First-principles data

butanal adsorbed on W(110), with half a layer of O in threefold hollows (2×1), non-dissociative adsorption, θ = 0.88 nm⁻² by r2SCAN+rVV10 → shortest C-W bond length between adsorbate and surface 2.24 Å, shortest O-W bond length between adsorbate and surface 2.06 Å, largest adsorption-induced change in C-O bond length 0.252 Å, largest adsorption-induced change in C-H bond length -0.018 Å, largest change in d(C–C) from the free to the adsorbed molecule 0.014 Å